DFT results

Crystal	Symmetry	System	Theory	Remark	Result
C	Fd-3m	Gd on C's site, charge -1	HSE	from a small supercell, whose images affect the defect strongly	separation between the gadolinium atom and each of its 4 nearest carbon atoms 1.98 angstrom; stretching force constant between gadolinium and each of its 4 nearest carbon atoms 31.7 eV/Å²
4H-SiC	-	Gd_Si defect, 4H polytype, quasicubic silicon site, -1 charge state	HSE	from a small supercell, whose images affect the defect strongly	separation between the gadolinium atom and each of its 3 nearest carbon atoms 2.20 angstrom; stretching force constant between gadolinium and each of its 3 nearest carbon atoms 13.6 eV/Å²; distance between Gd and its 4th closest C neighbour 2.24 angstrom; bond-stretching force constant k between Gd and its 4th closest C atom 11.7 eV/Å²